(101) surface of α-cristobalite SiO2 with a single-silanol density of 4.9 nm⁻², N atom (in C6H16MoN3; bonded to 2 C and Mo) of the adsorbed product of the step O-Mo(NtBu)2(NMe2)* → O-Mo(NtBu)(NMe2)(NH)* + Me2C=CH2 (earlier: Mo(NtBu)2(NMe2)2 binds at O-H and loses NMe2 as HNMe2), adsorbed at an areal density of 0.61/nm²
functional: PBEsol ΔSCF on r2SCAN+rVV10 geometries
remark: not checked against measurements; the product may have lower forms
core-level N 1s binding-energy shift (relative to N bonded to 2 C and Mo in gaseous Mo(NtBu)2(NMe2)2): 1.04 eV

Al0.25Ga0.75N capped with Si3N4 on its polar surfaces, N atom (bonded to 1 Si at 1.75 Å and 3 Ga at 1.93 to 2.02 Å; 0.8 Å into the Al0.25Ga0.75N from the interface at the N face (000-1) of Al0.25Ga0.75N) in a stack
functional: PBEsol ΔSCF on HSE06 geometries
remark: atoms' shifts narrowly missed their lab check; one small model of the interface
N 1s XPS peak shift toward higher binding energy from the average position inside the Al0.25Ga0.75N: 0.59 eV
N 1s XPS shift (initial-state part, referenced to the average peak position inside the Al0.25Ga0.75N): 0.52 eV
core-hole screening contribution to the N 1s shift with respect to the average line in the interior of the Al0.25Ga0.75N: 0.07 eV